Computed values

Calculations on CaMg28ZnCr2O32 (Fmmm, orthorhombic) with DFT-HSE06 (remark: the magnetic order is undecided) yield a net magnetic moment μ of 0.00 μB/atom.

With r2SCANh, we obtain for Ga8TaNb7O32 (Cm, monoclinic) a V/N of 12.3 Å³/atom.